- LiAgGe [No. 194]: GGA-PBEsol enthalpy of formation -0.19 eV per atom
- KCuZn12 [Fm-3c]: r2SCAN meta-GGA enthalpy of formation -0.11 eV per atom
- InZrSe₃ [No. 164]: r2SCAN+rVV10 enthalpy of formation -1.19 eV per atom
- NaLi2Ca3Mg3SbAs2Te3 [P31m]: r2SCAN meta-GGA enthalpy of formation -1.21 eV per atom
- alpha-BiB3O6 [C2]: r2SCAN meta-GGA enthalpy of formation -2.29 eV per atom
- Ru2O3F [Amm2]: SCAN enthalpy of formation -1.37 eV per atom
- LiInGaAsS2 [Imm2]: r2SCAN meta-GGA enthalpy of formation -0.86 eV per atom
- Be2SiO4 [R-3]: r2SCAN meta-GGA enthalpy of formation -3.01 eV per atom [expt.: formation enthalpy -2143 kJ/mol, or -3.1723 eV/atom (phenacite, 298 K)]